We ran DFT (r2SCAN) on ZnNdB5O10 [P21/c] and found that its occupation n_5d per Nd atom is 1.1, its occupied Nd 5d band center relative to the valence band maximum is -2.87 eV, its occupation n_3d per Zn atom is 10, its occupied Zn 3d band center relative to the valence band maximum is -3.96 eV, its occupation n_2p per B atom is 1.1 and its occupied B 2p band center relative to the valence band maximum is -5.21 eV.